Calculated properties

When PdAg [Fd-3m] is calculated with HSE06 (remark: doubtful: it includes the strain energy of another functional's geometry), the formation energy is -0.1 eV atom⁻¹.
When NiCr [Pmma, orthorhombic] is calculated with r2SCAN, the formation energy is 0.2 eV atom⁻¹.
When LaTa$_2$Ge$_2$ [I4/mmm, tetragonal] is calculated with mBEEF, the formation energy is -0.5 eV atom⁻¹.
We ran PBEsol on Sn$_3$ZrSe$_8$ [P$\bar{3}$m1, trigonal] (remark: doubtful: it includes the strain energy of another functional's geometry) and found that its formation energy is -0.6 eV atom⁻¹.